Crystal; Symmetry; Case; Method; Remark; Result
AlSr3Sb3; Cmce; silicon substitutional on aluminum (Si_Al), in the growth environment that most promotes this defect; r2SCAN+rVV10 with HSE06 band edges; -; "defect formation energy of the +1 charge state for E_F at the valence band edge 0.07 eV; defect formation energy of the 0 charge state for E_F at the valence band edge 0.90 eV; defect formation energy of the -1 charge state for E_F at the valence band edge 1.94 eV"
Ba2P2S6; P21/c; Se on S's site, site 4e at 0.31 0.53 0.25, in the growth that favours it most; r2SCAN+rVV10 with HSE06 band edges; further charges may be stable; defect formation energy of the 0 charge state for E_F at the valence band edge 0.05 eV
CaMg3GeN4; Cm; Li on Mg's site, site 2a at 0.79 0 0.15, in equilibrium with the phases into which the crystal would decompose; r2SCAN with HSE06 band edges; further charges may be stable; "defect formation energy of the 0 charge state for E_F at the valence band edge 1.71 eV; defect formation energy of the -1 charge state for E_F at the valence band edge 2.44 eV"
Zr3GeO8; I-42m; germanium self-interstitial (Ge_i), in the growth environment that most promotes this defect; r2SCAN with HSE06 band edges; further charges may be stable; "defect formation energy of the +4 charge state for E_F at the valence band edge -6.72 eV; defect formation energy of the +3 charge state for E_F at the valence band edge -3.11 eV; defect formation energy of the +2 charge state for E_F at the valence band edge -0.26 eV; defect formation energy of the +1 charge state for E_F at the valence band edge 3.85 eV; defect formation energy of the 0 charge state for E_F at the valence band edge 6.62 eV; defect formation energy of the -1 charge state for E_F at the valence band edge 11.25 eV"